Calculations on B<sub>2</sub>CS (I-42d, tetragonal) with r2SCAN yield a median photon energy hν for optical transitions of 7.724 eV.
With r2SCAN+rVV10, we obtain for ordered TaSe<sub>0.25</sub>S<sub>2.75</sub> (Pm, monoclinic) a median photon energy hν for optical transitions of 3.263 eV.
Calculations on ordered Sr<sub>0.5</sub>Ca<sub>0.5</sub>Ge<sub>2</sub>O<sub>5</sub> (P1, triclinic) with TASK yield a median photon energy hν for optical transitions of 12.31 eV.
Calculations on SrGaTaO<sub>5</sub> (C2/c, monoclinic) with MS1 yield a median photon energy hν for optical transitions of 8.749 eV.